First-principles data

Q: What does DD-RSH-CAM give for P-site Si (Si(P)) in ordered Ga0.75Al0.25P (P-43m, #215) (atomically ordered alloy) (remark: not converged with the cell's size; this method missed its lab check on levels)?
A: The 300 K emission peak width (FWHM) for capture of a CBM electron by the 0 charge state is 0.32 eV.

Q: What does DD-RSH-CAM give for Hf-site Ce (Ce(Hf)) in ordered Hf0.5Zr0.5O2 (Cmmm, #65) (remark: not checked against measurements)?
A: The photoluminescence linewidth at 300 K for recombination of a valence-band hole with the defect in charge state -1 is 0.79 eV.